Simulation summary

formula & space group & functional & remark & BP–AlP mixing energy (F-43m endmembers as reference) [meV per atom] \\
\hline
AlBP2 & P-4m2, No. 115 & AM05 & doubtful: the cell and its end members may not have kept one structure & 251.2 \\
AlB3P4 & P-43m, No. 215 & PET-OMat-S (machine-learned potential) & - & 255.9 \\